Computed values

At the level of a mean-field microkinetic model on r2SCAN+rVV10//rev-vdW-DF2 (worse than guessing on published processes), thermal atomic layer deposition of HfSi on Si-terminated HfSi(210) (cell setting b < c < a) using Hf(N(CH3)2)4 followed by SiH2I2 (doses: 10 Pa for 2 s then 100 Pa for 10 s, with 5 s purges) (remark: this model missed its lab check; growth from the precursor alone may be false; the model has no sink for the precursor's carbon, so any that stays limits growth; some by-products' volatility is assumed; saturation is unsure, as dense layers rebuild the surface; no growth of HfSi, with solid C favoured; that may be false, as this functional puts deposition too far uphill) shows a net Hf growth per cycle (100 °C) of 0.00 atoms/nm², a net Si growth per cycle (100 °C) of 0.00 atoms/nm², a net Hf growth per cycle (200 °C) of 0.00 atoms/nm², a net Si growth per cycle (200 °C) of 0.00 atoms/nm², a net Hf growth per cycle (300 °C) of 0.077 atoms/nm² and a net Si growth per cycle (300 °C) of 0.15 atoms/nm².